Calculated properties

MnFe2Ni3 (Pmmm), -3.6% biaxial strain in the (100) plane, other dimensions held
functional: DFT (PBEsol)
remark: doubtful
energy relative to the unstrained cell: 46.16 meV/atom

YV$_{3}$Fe$_{4}$O$_{12}$ (C2/m)
functional: PBE+U
magnetic moment: 0.10 μB per atom

O3-sodium chromite, uniaxial strain ε = -1% along [1-100]
functional: DFT (PBEsol)
remark: not the ground state; without LO-TO splitting
highest zone-center phonon: 554 cm⁻¹

NbSTe (R3m)
functional: DFT (PBE)
calculated band gap: 0.00 eV

PbSnO$_{2}$ (P4mm)
functional: DFT (PBE)
hole mass (harmonic mean over directions): 1.781 m_e

TaGe (F-43m)
functional: DFT (PBEsol)
remark: without LO-TO splitting
highest zone-center phonon: 244 cm⁻¹

Bi$_{3}$V$_{3}$N$_{8}$ (Pm)
functional: DFT (PBE)
volume: 17.5 Å³ per atom

ordered Sn$_{0.5}$Ge$_{0.25}$Si$_{0.25}$ (Pmm2), uniaxial strain ε = +1% along [001]
functional: DFT (PBE)
calculated band gap: 0.00 eV

NbMoCN (P3m1), +0.5% uniaxial strain along [0001]
functional: DFT (r2SCAN)
volume: 10.5 Å³ per atom

Pt$_{2}$Ni$_{2}$SiGe$_{3}$ (Pm)
functional: RPBE
density of states within about 0.2 eV of the Fermi level: 0.320 states/eV per atom

fluorite-type SrCl2 (Fm-3m), -1% biaxial strain in the (001) plane
functional: r2SCAN+D3(BJ)-ATM
hole mass (harmonic mean over directions): 1.039 m_e
energy relative to the unstrained cell: 1.530 meV/atom
mean in-plane stress, positive in tension: -0.884 GPa

ordered ZnS$_{0.8}$Se$_{0.2}$ (R3m), uniaxial strain ε = +1% along [0001]
functional: PBE+D3
calculated band gap: 1.89 eV

Cu$_{3}$In$_{2}$GaO$_{6}$ (P-3m1)
functional: PBEsol+U
elastic constant C13: 102.8 GPa
elastic constant C33: 366.7 GPa
elastic constant C44: 14.03 GPa
Poisson's ratio (Hill average): 0.382
longitudinal speed of sound in a polycrystal: 5.364 km/s
transverse speed of sound in a polycrystal: 2.342 km/s

NbMoCo10 (R-3)
functional: SevenNet-0 (machine-learned potential)
volume: 11.7 Å³ per atom

LaLu2SbO6 (R32)
functional: DFT (PBE)
volume: 14.6 Å³ per atom

PbSi$_{5}$Ge$_{6}$ (C2)
functional: PET-OMAD-S (machine-learned potential)
bulk modulus: 68 GPa

ordered In$_{0.5}$Ga$_{0.5}$Se (P-6m2)
functional: r2SCAN+D3(BJ)
electron effective mass: 0.13 electron masses

TbNiSi$_{2}$ (Cmcm), using the LaNiSi$_{2}$ cell parameters
functional: DFT (PBE)
mean distance to the nearest neighbour: 2.535 Å
mean distance from the Tb site to its 15 nearest neighbours: 3.200 Å

Ge$_{4}$SSe$_{2}$Te (Pm)
functional: DFT (LDA)
remark: without LO-TO splitting
highest zone-center phonon: 298 cm⁻¹

GeAsSe, atomically thin sheet, +3% in-plane biaxial strain
functional: DFT (r2SCAN)
electron affinity: 4.04 eV

NbWAsP3 (Cm)
functional: DFT (PBEsol)
lattice constant a: 8.792 Å
lattice constant b: 3.222 Å
lattice constant c: 7.548 Å
density: 7.925 g/cm³
mean distance to the nearest neighbour: 2.440 Å
β of the conventional cell: 119.4 °

ordered Hg$_{0.5}$Mg$_{0.5}$Se (P3m1), P3m1 site ordering, fraction of unlike pairs = 25%
functional: DFT (r2SCAN)
energy relative to the P63mc order: -3.762 meV/atom

MnS (manganese sulfide) (Cmc2$_{1}$)
functional: WC
largest spin moment on one atom: 3.781 μB
experiment: MnS (α, Fm-3m): ordered moment 5 μB (for Mn, low temperature, neutron diffraction)

ordered PbS$_{0.5}$Se$_{0.5}$ (R-3m)
functional: SevenNet-0 (machine-learned potential)
elastic constant C44: 33.20 GPa
Poisson's ratio (Hill average): 0.301
longitudinal speed of sound in a polycrystal: 3.095 km/s
transverse speed of sound in a polycrystal: 1.651 km/s
elastic Debye temperature: 179.6 K